With PBEsol on r²SCAN geometries, we obtain for substitutional C solute on the Ga site at a coherent (111) twin boundary in GaSb [F-43m] (a rotation twin, charge +1) (remark: not checked against measurements) a dopant segregation energy at the site closest to the fault plane, taken from the side of the polar fault with the lower dopant energy, negative values meaning segregation is favored of -0.002 eV and a minimum segregation energy over sites near the planar fault, for the side of the polar fault on which the defect has the lower energy, negative if bound to the fault of -0.029 eV. With scalar-relativistic r²SCAN, we obtain for a pair of neutral Al and In atoms in vacuum (lowest electronic state found, relative to the separate atoms) (remark: not checked against measurements) an interaction energy at a separation of 1.1 Å of 68.22 eV, an interaction energy at a separation of 1.2 Å of 44.74 eV, an interaction energy at a separation of 1.3 Å of 29.94 eV, an interaction energy at a separation of 1.4 Å of 20.26 eV, an interaction energy at a separation of 1.5 Å of 13.69 eV and an interaction energy at a separation of 1.6 Å of 9.102 eV. Calculations on Si–Ge bond cleavage in Si(GeH3)F2-GeH3 (a cluster model of SiGe) by HF2⁻ in aqueous solution (3 further explicit waters, etchant at 1 mol/L, associative path) with PBE0-D3(BJ)/SMD//B3LYP-D4 (remark: this method missed its lab check; the change with temperature is unreliable; B3LYP-D4 and ωB97M-V disagree, so the saddle may be misplaced; ωB97M-V's barriers for Ge and SiGe are far above those from measured etch rates) yield a base-10 logarithm of the per-bond Eyring rate in s⁻¹ at 80 °C and an etchant concentration of 1 mol L⁻¹ of 4.4. With ωB97M-V/SMD//B3LYP-D4, we obtain for the wet-etch step in which aqueous H2O2 breaks the Ga-O bond of the Ga2O3 cluster model Ga(OH)2(H2O)-OGa(OH)2(H2O) while keeping its own O-O bond (3 further explicit waters, etchant at 1 mol/L, a path on which the metal first binds the new group) (remark: this method missed its lab check; the change with temperature is unreliable; the metal has fewer neighbors than in many solids, so may react far more easily than its film; the metal may hold too few waters; ωB97M-V's barriers on metals are below measured ones; forms with a further bridge, which can be much lower, were left out) a Gibbs free energy barrier at 80 °C (largest rise from the reactants or any preceding minimum) of 47.3 kJ/mol and a base-10 logarithm of the per-bond Eyring rate in s⁻¹ at 80 °C and an etchant concentration of 1 mol L⁻¹ of 5.9. Calculations on arsenic-doped Si3Ge (P-4m2) containing 7.5×10²⁰ cm⁻³ of substitutional As_Si (2.08% of that sublattice) (ordered alloy, periodic array of neutral dopants, site beside 2 Si and 2 Ge, at the undoped r2SCAN lattice, site symmetry mm2, no spin-orbit coupling) with DFT (r2SCAN) (remark: the same calculation in HSE06 missed its lab check; another form is close in energy, and other methods may prefer it; the sampled k-points may miss some valleys) yield a conductivity effective mass of the undoped host with an equal electron concentration in jellium of 0.444 mₑ and an unscreened ħω_p (undoped host, same electron count, jellium background) of 1.53 eV. Calculations on SiH4 adsorbed on clean (111) surface of copper (0.88 nm² cell, gas at 10 Pa) with transition-state theory on r²SCAN+rVV10 yield a log10 of the equilibrium site occupancy (fraction of sites) by the intact molecule at 250 °C, neglecting reactions of -5.4. Calculations on the gas-phase reaction [AlF3]2 → 2 AlF3 with ωB97M(2)//PBE0-D3(BJ) yield a dissociation enthalpy at 298 K of 199.1 kJ/mol. Calculations on the gas-phase dissociative electron attachment e⁻ + Mo(iPrCp)2 → Mo(iPrCp) + iPrCp⁻ with B2GP-PLYP-D3(BJ)//ωB97X-D3(BJ) (remark: not checked against measurements) yield an E_th (thermochemical, 0 K) of 4.08 eV. Calculations on the reaction O-H* + WF6 → O-WF5* + HF (first ligand exchange) on hydroxylated (0001) surface of α-Al2O3 with a bridging OH density of 15.3 nm⁻² (1.37 nm² cell) with transition-state theory on rev-vdW-DF2//r²SCAN+rVV10 (remark: r2SCAN+rVV10 missed its lab check on barriers; the products lie above the transition state) yield a log10 of the rate constant in s⁻¹ from an intermediate at 100 °C of 8.0, a log10 of the rate constant in s⁻¹ from an intermediate at 200 °C of 9.2, a log10 of the rate constant in s⁻¹ from an intermediate at 300 °C of 10.0 and a log10 of the rate constant in s⁻¹ from an intermediate at 400 °C of 10.6. Calculations on an isolated slab with 8 metal-atom layers built from bulk P42/nmc Hf0.5Zr0.5O2 in the (101) orientation (indexed on a 3.6 × 3.6 × 5.2 Å cell, Hf and Zr in alternate planes, in-plane lattice relaxed, with areas as cut, bare) with r²SCAN+rVV10 (remark: this method missed its lab check) yield a deviation of the cation interplanar spacing d_1,2 from its bulk value (planes indexed from the higher-vacuum-level surface) of 1.0 %, a deviation of the cation interplanar spacing d_2,3 from its bulk value (planes indexed from the higher-vacuum-level surface) of 3.2 %, a deviation of the cation interplanar spacing d_3,4 from its bulk value (planes indexed from the higher-vacuum-level surface) of 3.9 %, a deviation of the cation interplanar spacing d_4,5 from its bulk value (planes indexed from the higher-vacuum-level surface) of 4.1 %, a deviation of the cation interplanar spacing d_5,6 from its bulk value (planes indexed from the higher-vacuum-level surface) of 3.9 % and a deviation of the cation interplanar spacing d_6,7 from its bulk value (planes indexed from the higher-vacuum-level surface) of 3.3 %. Calculations on the reaction PH3(g) → PH2* + H* (dissociative adsorption) at the two atoms of one dimer (bare Ge and bare Ge) on 2×1-reconstructed Si(001), otherwise H-terminated (2.36 nm² cell) with RPBE//r²SCAN+rVV10 (remark: r2SCAN+rVV10 missed its lab check on barriers) yield an E_a (relative to the adsorbed state) of 0.79 eV, a TS energy vs. separated reactants of 0.36 eV and an activation energy for the back reaction of 1.50 eV. With HSE06 (relaxed in HSE06), we obtain for V_O in a-In2O3 (180-atom sample no. 3) (remark: a learned potential made the glass; not checked against measurements) an effective long-range hopping barrier with the deepest site as energy zero, charge +2 of 1.14 eV. Calculations on one impact of a neutral 8 eV He atom on pristine tungsten (100) surface (incident along the normal, on a line that passes 1.81 Å from W at the top and 1.89 Å from W at the top, slab at 0 K, at the moment of the greatest force on the projectile) with DFT (r2SCAN) (remark: not checked against measurements; one trajectory, not a mean) yield a potential energy relative to the slab at rest and the projectile at infinity of 7.42 eV. Calculations on Mg and Hf co-doped wurtzite GaN (8.33% and 8.33% of cation sites, respectively) ((0001) film at 0% biaxial strain, one quasi-random Ga40Mg4Hf4N48 cell) with r²SCAN+rVV10 yield an ECN(N) of 3.9 and an average bond length of N of 1.964 angstrom. Calculations on amorphous Ta4N5 (without spin) with DFT (r2SCAN) (remark: not checked against measurements; a learned potential made the glass; rough, from one cell) yield a bulk modulus of 240 GPa. With HSE06 on r²SCAN geometries, we obtain for an O atom (bonded to 2 In and 1 Ga; 3.39 Å from the defect) at an O vacancy (charge 0; the missing O was bonded to 1 In and 2 Ga; nearest metals Ga at 1.5 Å, In at 1.7 Å, Ga at 2.9 Å, In at 3.0 Å and Zn at 3.2 Å) in amorphous phase of In-Ga-Zn-O with 4:2:3 cation stoichiometry (remark: such values missed their lab check; a learned potential made the glass) an electric quadrupole coupling constant C_Q of the O-17 nucleus of 4.63 MHz.